DFT results

Crystal; System; Functional; Remark; Result
α-PbO2-structured TiO2 with 1 Ti replaced by Al and 1 O replaced by F in a cell of 16 formula units; lowest arrangement found, stress-free, space group P1; r2SCAN+rVV10; "not checked against measurements; the α-PbO2-type cell's phonons weren't tested"; "average Ti–ligand bond length 1.937 angstrom; CN_eff(Ti) 5.5; average Al–ligand bond length 1.896 angstrom; CN_eff(Al) 6"
rutile-structured TiO2; (110) film at +3% biaxial strain, space group Ima2; r2SCAN+rVV10; not checked against measurements; "average Ti–ligand bond length 1.955 angstrom; minimum first-shell bond length R_min of Ti 1.805 angstrom; CN_eff(Ti) 5.5; maximum Ti displacement from the ideal position 0.21 angstrom; maximum O displacement from the ideal position 0.05 angstrom"
anatase TiO2 with 4 interstitial H and 1 Ti vacancy in 8 formula units; lowest arrangement found, stress-free, space group P1; r2SCAN+rVV10; not checked against measurements; "average Ti–ligand bond length 1.935 angstrom; minimum first-shell bond length R_min of Ti 1.780 angstrom; CN_eff(Ti) 5.6; maximum Ti displacement from the ideal position 0.16 angstrom; maximum O displacement from the ideal position 0.50 angstrom; average H–ligand bond length 0.983 angstrom"
(Sc, Sb) co-doped anatase TiO2 (1 Sc_Ti + 1 Sb_Ti in 8 f.u.); lowest arrangement found, stress-free, space group Cm; r2SCAN+rVV10; not checked against measurements; "average Ti–ligand bond length 1.948 angstrom; CN_eff(Ti) 5.9; average Sc–ligand bond length 2.065 angstrom; CN_eff(Sc) 5.9; average Sb–ligand bond length 1.972 angstrom; CN_eff(Sb) 6"
(Sc, W) co-doped TiO2 in the α-PbO2 structure (2 Sc and 1 W on Ti sites per 8 f.u.); lowest arrangement found, stress-free, space group P1; r2SCAN+rVV10; "not checked against measurements; the α-PbO2-type cell's phonons weren't tested"; "average Ti–ligand bond length 1.931 angstrom; CN_eff(Ti) 5.3; average W–ligand bond length 1.893 angstrom; CN_eff(W) 5.5; average Sc–ligand bond length 2.102 angstrom; CN_eff(Sc) 5.8"
(La, Sb) co-doped TiO2 in the α-PbO2 structure (1 La and 1 Sb on Ti sites per 8 f.u.); lowest arrangement found, stress-free, space group C2; r2SCAN+rVV10; "not checked against measurements; the α-PbO2-type cell is partly reconstructed; the α-PbO2-type cell's phonons weren't tested"; "average Ti–ligand bond length 1.954 angstrom; CN_eff(Ti) 5.5; average La–ligand bond length 2.415 angstrom; CN_eff(La) 7.3; average Sb–ligand bond length 1.988 angstrom; CN_eff(Sb) 5.9"
anatase TiO2 with 1 Er for Ti and 1 Ta for Ti in 8 formula units; lowest arrangement found, stress-free, space group P1; r2SCAN+rVV10; not checked against measurements; "average Ti–ligand bond length 1.940 angstrom; CN_eff(Ti) 5.7; average Er–ligand bond length 2.186 angstrom; CN_eff(Er) 5.8; average Ta–ligand bond length 1.972 angstrom; CN_eff(Ta) 5.9"
(Mg, Ta) co-doped anatase TiO2 (1 Mg_Ti + 2 Ta_Ti in 16 f.u.); lowest arrangement found, stress-free, space group P-4m2; r2SCAN+rVV10; not checked against measurements; "average Ti–ligand bond length 1.947 angstrom; minimum first-shell bond length R_min of Ti 1.856 angstrom; CN_eff(Ti) 5.9; maximum Ti displacement from the ideal position 0.07 angstrom; average Mg–ligand bond length 2.021 angstrom; minimum first-shell bond length R_min of Mg 1.984 angstrom"
rutile TiO2 codoped with 1 Ga_Ti and 1 Ta_Ti per 8 f.u.; lowest arrangement found, stress-free, space group Cm; r2SCAN+rVV10; not checked against measurements; "average Ti–ligand bond length 1.952 angstrom; minimum first-shell bond length R_min of Ti 1.837 angstrom; CN_eff(Ti) 5.8; maximum Ti displacement from the ideal position 0.14 angstrom; average Ga–ligand bond length 1.981 angstrom; minimum first-shell bond length R_min of Ga 1.964 angstrom"
anatase TiO2 with 2 Ga for Ti and 2 Ta for Ti in 8 formula units; lowest arrangement found, stress-free, space group C2/m; r2SCAN+rVV10; not checked against measurements; "average Ti–ligand bond length 1.948 angstrom; CN_eff(Ti) 5.9; average Ga–ligand bond length 1.971 angstrom; CN_eff(Ga) 5.9; average Ta–ligand bond length 1.971 angstrom; CN_eff(Ta) 5.9"
(Y, Ta) co-doped TiO2 in the α-PbO2 structure (1 Y and 1 Ta on Ti sites per 16 f.u.); lowest arrangement found, stress-free, space group P1; r2SCAN+rVV10; "not checked against measurements; the α-PbO2-type cell's phonons weren't tested"; "average Ti–ligand bond length 1.940 angstrom; CN_eff(Ti) 5.4; average Ta–ligand bond length 1.980 angstrom; CN_eff(Ta) 5.7; average Y–ligand bond length 2.200 angstrom; CN_eff(Y) 5.8"
anatase TiO2:Sr,H (1 Sr replacing Ti, 2 interstitial H, 16-formula-unit cell); lowest arrangement found, stress-free, space group C2; r2SCAN+rVV10; not checked against measurements; "average Ti–ligand bond length 1.940 angstrom; CN_eff(Ti) 5.7; average Sr–ligand bond length 2.388 angstrom; CN_eff(Sr) 6; average H–ligand bond length 0.970 angstrom; CN_eff(H) 1"
rutile TiO2 with 1 Pb_Ti and 1 V_O per 16-f.u. cell; lowest arrangement found, stress-free, space group Cm; r2SCAN+rVV10; "not checked against measurements; the rutile cell is partly reconstructed; the rutile cell can't hold a distortion that may lower it"; "average Ti–ligand bond length 1.941 angstrom; minimum first-shell bond length R_min of Ti 1.752 angstrom; CN_eff(Ti) 5.6; maximum Ti displacement from the ideal position 0.38 angstrom; average Pb–ligand bond length 2.295 angstrom; minimum first-shell bond length R_min of Pb 2.192 angstrom"
anatase TiO2 with 1 Sn for Ti in 8 formula units; (101) film at +2% biaxial strain, space group Cm; r2SCAN+rVV10; not checked against measurements; "average Ti–ligand bond length 1.959 angstrom; minimum first-shell bond length R_min of Ti 1.890 angstrom; CN_eff(Ti) 5.9; maximum Ti displacement from the ideal position 0.10 angstrom; average Sn–ligand bond length 2.045 angstrom; minimum first-shell bond length R_min of Sn 2.009 angstrom"
anatase TiO2 supercell of 8 formula units with 1 Ca substituting for Ti and 2 F for O; lowest arrangement found, stress-free, space group P-42m; r2SCAN+rVV10; not checked against measurements; "average Ti–ligand bond length 1.920 angstrom; CN_eff(Ti) 5.6; average Ca–ligand bond length 2.364 angstrom; CN_eff(Ca) 6"
rutile (110) TiO2/SnO2 SL; 2 and 2 cation planes in turn, stress-free, space group P-1; r2SCAN+rVV10; not checked against measurements; "average Ti–ligand bond length 1.952 angstrom; minimum first-shell bond length R_min of Ti 1.825 angstrom; CN_eff(Ti) 5.3; maximum Ti displacement from the ideal position 0.22 angstrom; average Sn–ligand bond length 2.038 angstrom; minimum first-shell bond length R_min of Sn 2.021 angstrom"
rutile TiO2 with 2 La_Ti and 1 V_O per 8-f.u. cell; lowest arrangement found, (110) film at +2% biaxial strain, space group P1; r2SCAN+rVV10; "not checked against measurements; the rutile cell is partly reconstructed; for one orientation of the dopants"; "average Ti–ligand bond length 1.901 angstrom; minimum first-shell bond length R_min of Ti 1.716 angstrom; CN_eff(Ti) 4.7; maximum Ti displacement from the ideal position 0.69 angstrom; average La–ligand bond length 2.433 angstrom; minimum first-shell bond length R_min of La 2.335 angstrom"
rutile TiO2 codoped with 2 Al_Ti and 2 Ta_Ti per 8 f.u.; lowest arrangement found, stress-free, space group Imma; r2SCAN+rVV10; not checked against measurements; "average Ti–ligand bond length 1.949 angstrom; minimum first-shell bond length R_min of Ti 1.897 angstrom; CN_eff(Ti) 5.8; maximum Ti displacement from the ideal position 0.11 angstrom; average Al–ligand bond length 1.921 angstrom; minimum first-shell bond length R_min of Al 1.901 angstrom"
Lu-substituted TiO2 in the brookite phase (2 Lu replacing Ti, 1 O vacancy, 16-f.u. cell); lowest arrangement found, stress-free, space group P1; r2SCAN+rVV10; "not checked against measurements; the brookite cell's phonons weren't tested"; "average Ti–ligand bond length 1.926 angstrom; CN_eff(Ti) 5.4; average Lu–ligand bond length 2.160 angstrom; CN_eff(Lu) 5.9"
α-PbO2-type TiO2 with 4 Al for Ti and 2 O vacancies in 16 formula units; lowest arrangement found, stress-free, space group P-1; r2SCAN+rVV10; "not checked against measurements; the α-PbO2-type cell's phonons weren't tested"; "average Ti–ligand bond length 1.921 angstrom; CN_eff(Ti) 5.1; average Al–ligand bond length 1.801 angstrom; CN_eff(Al) 4.4"
rutile TiO2 with 1 Ge for Ti in 8 formula units; (110) film at 0% biaxial strain, space group C2/m; r2SCAN+rVV10; "not checked against measurements; for one orientation of the dopants"; "average Ti–ligand bond length 1.950 angstrom; minimum first-shell bond length R_min of Ti 1.883 angstrom; CN_eff(Ti) 5.9; maximum Ti displacement from the ideal position 0.10 angstrom; average Ge–ligand bond length 1.904 angstrom; minimum first-shell bond length R_min of Ge 1.888 angstrom"
rutile (110) TiO2/HfO2 SL; 3 and 1 cation planes in turn, stress-free, space group Pm; r2SCAN+rVV10; "not checked against measurements; the rutile cell can't hold a distortion that may lower it"; "average Ti–ligand bond length 1.954 angstrom; minimum first-shell bond length R_min of Ti 1.835 angstrom; CN_eff(Ti) 5.5; maximum Ti displacement from the ideal position 0.20 angstrom; average Hf–ligand bond length 2.038 angstrom; minimum first-shell bond length R_min of Hf 2.010 angstrom"
rutile TiO2 with 1 Hf for Ti in 8 formula units; (110) film at +2% biaxial strain, space group C2/m; r2SCAN+rVV10; "not checked against measurements; for one orientation of the dopants; its symmetry isn't settled"; "average Ti–ligand bond length 1.951 angstrom; minimum first-shell bond length R_min of Ti 1.811 angstrom; CN_eff(Ti) 5.5; maximum Ti displacement from the ideal position 0.25 angstrom; average Hf–ligand bond length 2.076 angstrom; minimum first-shell bond length R_min of Hf 2.073 angstrom"
anatase TiO2 with 2 Pb for Ti and 2 O vacancies in 8 formula units; lowest arrangement found, stress-free, space group P-1; DFT (PBEsol); "not checked against measurements; the anatase cell is probably only metastable"; "average Ti–ligand bond length 1.876 angstrom; minimum first-shell bond length R_min of Ti 1.758 angstrom; CN_eff(Ti) 4.6; maximum Ti displacement from the ideal position 0.47 angstrom; average Pb–ligand bond length 2.444 angstrom; minimum first-shell bond length R_min of Pb 2.298 angstrom"
TiO2 in the anatase structure with Ti-site substitution of 1 Si per 8 f.u.; (101) film at +2% biaxial strain, space group Cm; r2SCAN+rVV10; not checked against measurements; "average Ti–ligand bond length 1.951 angstrom; minimum first-shell bond length R_min of Ti 1.898 angstrom; CN_eff(Ti) 5.9; maximum Ti displacement from the ideal position 0.11 angstrom; average Si–ligand bond length 1.810 angstrom; minimum first-shell bond length R_min of Si 1.775 angstrom"
rutile TiO2 with 1 La for Ti and 1 Ta for Ti in 8 formula units; lowest arrangement found, stress-free, space group P1; r2SCAN+rVV10; "not checked against measurements; the rutile cell is partly reconstructed"; "average Ti–ligand bond length 1.907 angstrom; minimum first-shell bond length R_min of Ti 1.774 angstrom; CN_eff(Ti) 4.9; maximum Ti displacement from the ideal position 0.54 angstrom; average La–ligand bond length 2.362 angstrom; minimum first-shell bond length R_min of La 2.288 angstrom"
anatase TiO2:Dy,H (1 Dy replacing Ti, 1 interstitial H, 8-formula-unit cell); lowest arrangement found, stress-free, space group P1; r2SCAN+rVV10; not checked against measurements; "average Ti–ligand bond length 1.940 angstrom; CN_eff(Ti) 5.7; average Dy–ligand bond length 2.216 angstrom; CN_eff(Dy) 5.8; average H–ligand bond length 0.973 angstrom; CN_eff(H) 1"
anatase TiO2:Ba,H (1 Ba replacing Ti, 2 interstitial H, 16-formula-unit cell); lowest arrangement found, stress-free, space group C2; r2SCAN+rVV10; not checked against measurements; "average Ti–ligand bond length 1.940 angstrom; CN_eff(Ti) 5.7; average Ba–ligand bond length 2.518 angstrom; CN_eff(Ba) 6; average H–ligand bond length 0.971 angstrom; CN_eff(H) 1"
rutile TiO2 with 2 Sc_Ti and 1 V_O per 8-f.u. cell; lowest arrangement found, (110) film clamped to the lattice of RuO2, space group Imm2; r2SCAN+rVV10; "not checked against measurements; for one orientation of the dopants"; "average Ti–ligand bond length 1.891 angstrom; minimum first-shell bond length R_min of Ti 1.759 angstrom; CN_eff(Ti) 5; maximum Ti displacement from the ideal position 0.41 angstrom; average Sc–ligand bond length 2.098 angstrom; minimum first-shell bond length R_min of Sc 2.072 angstrom"
rutile TiO2 with 4 interstitial H and 1 Ti vacancy in 16 formula units; lowest arrangement found, stress-free, space group C2/m; r2SCAN+rVV10; not checked against measurements; "average Ti–ligand bond length 1.951 angstrom; minimum first-shell bond length R_min of Ti 1.801 angstrom; CN_eff(Ti) 5.9; maximum Ti displacement from the ideal position 0.15 angstrom; maximum O displacement from the ideal position 0.15 angstrom; average H–ligand bond length 0.985 angstrom"
anatase TiO2 supercell of 8 formula units with 2 Sb substituting for Ti and 2 N for O; lowest arrangement found, stress-free, space group Pmm2; r2SCAN+rVV10; not checked against measurements; "average Ti–ligand bond length 1.957 angstrom; CN_eff(Ti) 5.9; average Sb–ligand bond length 2.008 angstrom; CN_eff(Sb) 5.9"
rutile TiO2 codoped with 1 Sr_Ti and 2 Ta_Ti per 8 f.u.; lowest arrangement found, stress-free, space group Cm; r2SCAN+rVV10; not checked against measurements; "average Ti–ligand bond length 1.913 angstrom; minimum first-shell bond length R_min of Ti 1.761 angstrom; CN_eff(Ti) 4.9; maximum Ti displacement from the ideal position 0.42 angstrom; average Ta–ligand bond length 1.964 angstrom; minimum first-shell bond length R_min of Ta 1.860 angstrom"